Simulation summary

Q: What does transition-state theory on ωB97M-V//r2SCAN+rVV10 give for the reaction Ru(tmm)(CO)3 → Ru(tmm)(CO)2* + CO (Ru(tmm)(CO)3 = tricarbonyl(trimethylenemethane)ruthenium) at a full inhibitor layer of aniline (bound by aniline → aniline*; 3.3 per nm²) on HfO2 (amorphous, 6.7 surface F per nm²) (A = 1.19 nm², P = 10 Pa) (remark: not checked against measurements; from a constrained structure, not a true saddle; one patch of a glass that a learned potential made; the slab has a lower form; with estimated vibrations)?
A: The log10 of the net turnover frequency in s⁻¹ at 150 °C, neglecting competing reactions is -21.3, the log10 of the net turnover frequency in s⁻¹ at 250 °C, neglecting competing reactions is -17.4 and the log10 of the net turnover frequency in s⁻¹ at 350 °C, neglecting competing reactions is -14.7.

Task: estimate the transition-state theory on optB88-vdW//r2SCAN+rVV10 result for the reaction SiH2(NEt2)2 → SiH2(NEt2)* + NEt2* (SiH2(NEt2)2 = bis(diethylamino)silane) at a full inhibitor layer of butanethiol (bound by BuSH → C4H9S* + ½ H2; 6.1 per nm²), less one molecule per cell, on bare W(110) (1.48 nm² cell, gas at 10 Pa) (remark: not checked against measurements; from a constrained structure, not a true saddle; the final products' energy is unknown; the inhibitors move aside, over an unknown barrier; the reference layer relaxed to a lower form; the top may be a constrained point on the way into the layer; with estimated vibrations).
Answer: log10 of the net turnover frequency in s⁻¹ at 150 °C, neglecting competing reactions -35.7, log10 of the net turnover frequency in s⁻¹ at 250 °C, neglecting competing reactions -29.6 and log10 of the net turnover frequency in s⁻¹ at 350 °C, neglecting competing reactions -25.3

Task: estimate the transition-state theory on rev-vdW-DF2//r2SCAN+rVV10 result for the reaction [C6H5O]* + Ru(tmm)(CO)3 → [C6H5O]Ru(tmm)(CO)2* + CO (Ru(tmm)(CO)3 = tricarbonyl(trimethylenemethane)ruthenium) at a full inhibitor layer of phenol (bound by phenol → C6H5O* + ½ H2; 5.6 per nm²) on bare TiN(100) (1.78 nm² cell, gas at 10 Pa) (remark: not checked against measurements; from a constrained structure, not a true saddle; other bonds change too; the final products' energy is unknown; with estimated vibrations).
Answer: log10 of the net turnover frequency in s⁻¹ at 150 °C, neglecting competing reactions -138.5, log10 of the net turnover frequency in s⁻¹ at 250 °C, neglecting competing reactions -112.5 and log10 of the net turnover frequency in s⁻¹ at 350 °C, neglecting competing reactions -94.8

Q: What does transition-state theory on r2SCAN+rVV10 give for the reaction O-[C3H9Si]* + Co(iPr-amd)2 → O-Co(iPr-amd)* + [C3H9Si]iPr-amd (Co(iPr-amd)2 = bis(N,N'-diisopropylacetamidinato)cobalt) at a full inhibitor layer of (dimethylamino)trimethylsilane (bound by SiMe3(NMe2) + H* → SiC3H9* + C2H7N; 0.7 per nm²) on methylated amorphous SiO2 (a model of SiOCH), with 2.8 Si-CH3 and 1.4 OH per nm² (1.45 nm² cell, gas at 10 Pa) (remark: not checked against measurements; one patch of a glass that a learned potential made; the slab may have a lower form; with estimated vibrations)?
A: The log10 of the net turnover frequency in s⁻¹ at 150 °C, neglecting competing reactions is -22.6, the log10 of the net turnover frequency in s⁻¹ at 250 °C, neglecting competing reactions is -19.2 and the log10 of the net turnover frequency in s⁻¹ at 350 °C, neglecting competing reactions is -16.8.

Task: estimate the transition-state theory on r2SCAN+rVV10 result for the reaction TiI4 → TiI3* + I* at a full inhibitor layer of aniline (bound by aniline → C6H6N* + ½ H2; 5.4 per nm²) on clean copper (111) surface (A = 1.48 nm², P = 10 Pa) (remark: not checked against measurements; from a constrained structure, not a true saddle; its electronic state is in doubt; the final products' energy is unknown; with estimated vibrations).
Answer: log10 of the net turnover frequency in s⁻¹ at 250 °C, neglecting competing reactions -36.4, log10 of the net turnover frequency in s⁻¹ at 400 °C, neglecting competing reactions -28.4 and log10 of the net turnover frequency in s⁻¹ at 550 °C, neglecting competing reactions -23.3

Task: estimate the transition-state theory on optB88-vdW//r2SCAN+rVV10 result for the reaction [C4H7O2]* + Ru(tmm)(CO)3 → [C4H7O2]Ru(tmm)(CO)2* + CO (Ru(tmm)(CO)3 = tricarbonyl(trimethylenemethane)ruthenium) at a full inhibitor layer of butanoic acid (bound by nPrCOOH → C4H7O2* + ½ H2; 6.3 per nm²), less one molecule per cell, on clean ruthenium (0001) surface (A = 1.57 nm², P = 10 Pa) (remark: not checked against measurements; from a constrained structure, not a true saddle; the final products' energy is unknown; with estimated vibrations).
Answer: log10 of the net turnover frequency in s⁻¹ at 150 °C, neglecting competing reactions -57.8, log10 of the net turnover frequency in s⁻¹ at 250 °C, neglecting competing reactions -47.0 and log10 of the net turnover frequency in s⁻¹ at 350 °C, neglecting competing reactions -39.6